| formula | system | functional | remark | shortest bond length Si-Ni [Å] | longest bond length Si-Ni [Å] | bond length Si-Si [Å] | bond length Si-S (to the adsorbate) [Å] |
|---|---|---|---|---|---|---|---|
| pristine NiSi(010) in the Pnma setting with b as the smallest lattice parameter | surface Si atom (bonded to 4 Ni and Si, and to S of the adsorbate; level with the adsorbate-free surface's top heavy atom) beside intact adsorbed COS, surface coverage 0.89 nm⁻² | r²SCAN+rVV10 | the thin slab distorts; the surface is metastable, as it has a lower form | 2.24 | 2.38 | 2.58 | 2.33 |